Computed values

MACE-MPA-0+D3(BJ) (machine-learned potential) run on Sc3AlGeO8 in Cm finished: bulk modulus K = 130 GPa
r2SCAN+rVV10 run on Sn4PbSeTe4 in Cm, monoclinic (remark: doubtful: it includes the strain energy of another functional's geometry) finished: mixing energy relative to Pb5SeTe4 and Sn5SeTe4 in the C2/m structure = 1.999 meV atom⁻¹
SCAN run on GaAl5PAs5 in P3m1, trigonal, +1.2% isotropic strain within the (0001) plane finished: average volume per atom = 22.9 Å^3/atom
TM run on Ta4C3O in Pm-3m, cubic finished: electronic density of states near the Fermi level (within about 0.4 eV) = 0.386 states/eV per atom